First-principles data

At the DFT-r2SCAN level, Ca at the Hf position neighboring an O vacancy defect (Ca_Hf–Vac_O) in monoclinic HfO2 in P2_1/c (in its lowest form at each charge) (remark: not checked against measurements) shows a lowest principal value of the elastic dipole (positive if it expands the crystal) (charge -2, Fermi level at the valence band top) of 3.5 eV, a middle principal value of the elastic dipole (positive if it expands the crystal) (charge -2, Fermi level at the valence band top) of 6.5 eV and a highest principal value of the elastic dipole (positive if it expands the crystal) (charge -2, Fermi level at the valence band top) of 15.7 eV.

According to rev-vdW-DF2, adsorbed (CH3)2NNH2 on Mo(110) with preadsorbed Br at 5.3 atoms/nm² (1.12 nm² cell) has a net Bader charge on the adsorbate of 0.07 e, a work function change on adsorption of -0.67 eV and a highest harmonic wavenumber of the adsorbate of 3327 cm-1.

At the LDA on r²SCAN+rVV10 geometries level, free-standing TiO2 in the rutile structure (P42/mnm, (110) slab, thickness = 6 cation layers) (2×1 cell, bare, doped with 1 Be for Ti and 1 O vacancy per 38 Å² cell, dopants in the second cation layer) (remark: the same calculation in r2SCAN+rVV10 missed its lab check) shows a segregation energy from the film's middle (negative if favorable) of 0.259 eV per Be.

According to DFT-r2SCAN, an In atom (neighbours O at 2.06, 2.08, 2.10, 2.18 and 2.30 Å; nearest metal Zn at 3.04 Å) in a-In-Zn-O (cation ratio In:Zn = 1:3) (defect-free, quenched sample 5) (remark: not checked against measurements; a learned potential made the glass) has an initial-state In 1s binding-energy shift (relative to its element's mean in the defect-free film) of 0.00 eV.

At the transition-state theory on RPBE//r²SCAN+rVV10 level, the etch step CF4(g) → CF3 (near the surface, with no covalent bond to it) + F (on 3 Co) (CF4 breaking its C-F bond) on clean Co(0001) surface (0.84 nm² cell) (remark: not checked against measurements) shows a log10 of the rate of crossing the barrier in s⁻¹ (from the gas at 1 Torr, per free site, 25 °C) of -27.4, a log10 of the rate of crossing the barrier in s⁻¹ (from the gas at 1 Torr, per free site, 250 °C) of -14.0 and a log10 of the rate of crossing the barrier in s⁻¹ (from the gas at 1 Torr, per free site, 600 °C) of -6.6.

According to DFT-HSE06, F at the O position neighboring Zr at the Si position (F_O–Zr_Si) in alpha-quartz SiO2 (charge 0, spin 1/2, about C1 symmetry, nucleus: Si with 4 O at 1.61 to 1.62 Å, 4.83 Å from the atom with the most spin) (remark: this charge is never the stable one; the isotropic part lacks core polarization) has an isotropic ²⁹Si hyperfine coupling a of -37.7 MHz and an axial ²⁹Si hyperfine coupling b (A∥ = a + 2b) of -1.93 MHz.

According to DFT-HSE06, a missing nitrogen atom near the interface of Al0.5Ga0.5N coherently grown on GaN(0001) (4.1 Å into the Al0.5Ga0.5N from interface 2, the N face, (000-1), of GaN against Al0.5Ga0.5N, at a site bonded to 2 Al + 2 Ga) (remark: one site in one model; this method missed its lab check) has an isotropic Ga-69 hyperfine coupling of the atom with the most spin (charge state 0) of 1916.2 MHz.

According to LAK on r²SCAN geometries, a Zn atom (bonded to 4 O; 3.51 Å from the defect) at an O vacancy with one H 3.4 Å away (charge -1; as H on metal; the missing O was bonded to 2 In, 1 Ga and 1 Zn; the metals nearest to the vacant site are In at 1.9 Å, In at 1.9 Å, In at 2.5 Å, Zn at 2.5 Å and Ga at 3.3 Å) in amorphous oxide with a metal composition of In:Ga:Zn = 3:1:1 (remark: such values missed their lab check; a learned potential made the glass; metals trap two of the electrons, and in HSE06 such forms are almost never as stable as charge +1) has a quadrupole coupling C_Q of ⁶⁷Zn of 7.7 MHz.

At the RPBE//rev-vdW-DF2 level, the decomposition of adsorbed SiBr3Cl to adsorbed SiBr3 and adsorbed Cl on the silicon-terminated (10-11) face of hexagonal MoSi2 (remark: the surface itself rearranges; the reactant is unbound in this method, so this means little) shows an activation barrier from the adsorbed reactant of 1.21 eV.

According to LAK on r²SCAN geometries, an In atom (neighbours O at 2.08, 2.11, 2.12, 2.12 and 2.15 Å; nearest metal Zn at 3.05 Å; 4.89 Å from the defect) at an O vacancy holding one H (charge 0; as H on metal; the missing O was bonded to 1 In, 1 Ga and 1 Zn; nearest metals Ga at 1.7 Å, Zn at 2.2 Å, In at 2.6 Å, Zn at 3.1 Å and Zn at 3.5 Å) in low-density a-InGaZnO4 (ρ = 5.53 g/cm³) (remark: not checked against measurements; a learned potential made the glass; the isotropic part lacks core polarization; this form is never the stable one in HSE06) has an isotropic ¹¹⁵In hyperfine coupling of 19.9 MHz, a principal ¹¹⁵In hyperfine value (smallest in size) of 18.7 MHz, a principal ¹¹⁵In hyperfine value (middle in size) of 19.4 MHz and a principal ¹¹⁵In hyperfine value (largest in size) of 21.8 MHz.

According to r²SCAN ΔSCF, a Ga atom (with a share of the trapped electrons; neighbours O at 1.88, 1.91 and 1.94 Å; nearest metal Ga at 2.50 Å; 1.63 Å from the defect) at an O vacancy (charge 0; the missing O was bonded to 3 Ga; nearest metals Ga at 1.5 Å, Ga at 1.6 Å, Ga at 2.1 Å, Ga at 3.2 Å and Ga at 3.4 Å) in amorphous Ga2O3 (a-Ga2O3) (remark: not checked against measurements; a learned potential made the glass) has a core-level Ga 2p binding-energy shift (relative to its element's mean in the defect-free film) of -0.39 eV.

At the DFT-r2SCAN level, a Zn atom (bonded to 4 O at 1.85 to 2.08 Å) in a-Ga-Zn-O (cation ratio Ga:Zn = 1:2) (defect-free, quenched sample 7) (remark: such values missed their lab check; a learned potential made the glass) shows a quadrupole coupling C_Q of ⁶⁷Zn of 29.7 MHz and a field-gradient asymmetry η of 0.78.